Calculations on Cl on O's site next to interstitial H in monoclinic ZrO2 in P21/c (charge -1, spin 1/2, on the O site with 3 Zr at a mean 2.09 Å, about C1 symmetry, nucleus: Cl with 1 H at 2.42 Å, 4 Zr at 2.44 to 2.85 Å and 3 O at 2.55 to 2.77 Å, part of the defect, 2.47 Å from the atom with the most spin) with DD-PBE0 on HSE06 geometries (remark: the isotropic part lacks core polarization) yield a ³⁵Cl isotropic HFCC of -3.86 MHz and an anisotropic ³⁵Cl hyperfine parameter b (A∥ = a + 2b) of -0.62 MHz.
With r²SCAN on HSE06 geometries, we obtain for the Ge–Cl complex (Ge_Al–Cl_O) in corundum (alumina) (charge -1, spin 1/2, about C1 symmetry, nucleus: Cl with 3 Al at 2.12 to 2.22 Å and 1 Ge at 2.65 Å, part of the defect, 2.65 Å from the atom with the most spin) (remark: the isotropic part lacks core polarization; in a test radical the isotropic part was over 25% off the all-electron value) a ³⁵Cl isotropic HFCC of 38.0 MHz and an anisotropic ³⁵Cl hyperfine parameter b (A∥ = a + 2b) of 4.52 MHz.
With r²SCAN on HSE06 geometries, we obtain for the Sc–Cl complex (Sc_Si–Cl_C) in 4H-silicon carbide (4H polytype, charge -1, spin 1/2, on the hexagonal site of C and the quasi-cubic site of Si, about C1 symmetry, nucleus: Cl with 2 Si at 2.14 to 2.38 Å and 1 Sc at 2.33 Å, part of the defect, 2.38 Å from the atom with the most spin) (remark: the isotropic part lacks core polarization; in a test radical the isotropic part was over 25% off the all-electron value) a ³⁵Cl isotropic HFCC of 43.0 MHz and an anisotropic ³⁵Cl hyperfine parameter b (A∥ = a + 2b) of 2.43 MHz.